Rh6Zn2B in Fm-3m was studied in DFT-r2SCAN, where its N_4d(EF) of Rh in states/(eV·Rh atom) equals 0.85, its N_3d(EF) of Zn in states/(eV·Zn atom) equals 0.028 and its N_2p(EF) of B in states/(eV·B atom) equals 0.14. Within DFT-r2SCAN, chalcopyrite ZnSiP2 in I-42d is found to have a mh (∥ ab) of 0.49 m_e and a hole effective mass along the c axis of 0.42 m_e. Measurements on ZnSiP2 (I-42d) find a hole mass of 0.4 m_e (300 K, Hall effect).